First-principles data

Task: estimate the DFT-r2SCAN result for the vacancy–Cd complex (V$_{Ga}$–Cd$_{Ga}$) in wurtzite gallium mononitride [#186] (remark: Cd_Ga–v_Ga can rearrange into a lower defect).
Answer: (-2/-3) CTL above the VBM 1.67 eV

Task: estimate the DFT-r2SCAN result for a dilute Sb solute in beta-MoB2 [R-3m] (remark: it replaces B; with a chemical potential of -0.3 eV for the replaced atom).
Answer: solution enthalpy referenced to the pure solute element 4.92 eV

Task: estimate the DFT-r2SCAN result for a (101) slab of Ir$_2$PuSi$_2$ [#129] (terminated by half a plane of Pu, with IrSi beneath).
Answer: surface energy 1.75 J m⁻²

Q: What does DFT-HSE06 give for Cl migration by the vacancy mechanism in LiTaO3 [R3c] (rhombohedral, on O's site, paired with a vacancy of O, charge +3) (remark: The guest and the vacancy have formal charges of one sign, so they may repel, and be kept together only by the definition)?
A: The migration barrier within the (0 0 1) plane is 1.30 eV and the highest solute-jump saddle-point energy E$_{sp}$ is 0.64 eV.

Task: estimate the r2SCAN with HSE06 band edges result for Zr on Lu's site in Lu3Ga5O12 [Ia-3d] (remark: further charges may be stable).
Answer: PL FWHM (300 K, hole capture, initial charge 0) 0.60 eV

Q: What does r2SCAN+rVV10 give for the (20-1) surface of 1T'-TaTe2 [C2/m] (ending in Te over Te and Te)?
A: The vacuum work function is 4.93 eV.

Q: What does DFT-r2SCAN give for a (010) slab of Be$_2$Rb$_2$Si$_2$O$_7$ [#34] (Si-terminated, with Be$_2$O$_6$ beneath, from the bulk band edges)?
A: The ionization energy is 6.55 eV.

Task: estimate the DFT-r2SCAN result for a (100) slab of thiospinel Rh$_2$CoS$_4$ (Co-terminated, with 2 S beneath, from the bulk band edges).
Answer: ionization energy 5.56 eV

Q: What does DFT-HSE06 give for substitutional C on the N site in ordered In$_{0.25}$Ga$_{0.75}$N [#156] (site 1b at 1/3 2/3 0.44) (remark: further charges may be stable)?
A: The (0/-1) CTL above the VBM is 0.47 eV and the (0/-1) CTL below the CBM is 1.38 eV.

Q: What does r2SCAN with HSE06 band edges give for Co on Zn's site in Ba3ZnNb2O9 [P-3m1] (remark: further charges may be stable)?
A: The FWHM at 300 K of the luminescence from electron capture by a centre of charge +1 is 0.61 eV.

Task: estimate the r2SCAN with HSE06 band edges result for the O vacancy in fergusonite lutetium orthoniobate [#15] (site 8f at 0.25 0.03 0.79).
Answer: (+2/+1) CTL above the VBM 3.35 eV, (+2/+1) CTL below the CBM 1.88 eV, (+1/0) CTL above the VBM 3.84 eV, (+1/0) CTL below the CBM 1.39 eV, (0/-1) CTL above the VBM 4.61 eV and (0/-1) CTL below the CBM 0.62 eV

Q: What does DFT-r2SCAN give for the (100) surface of L12 ScAl3 [Pm-3m] (ending in ScAl over 2 Al)?
A: The vacuum work function is 3.70 eV.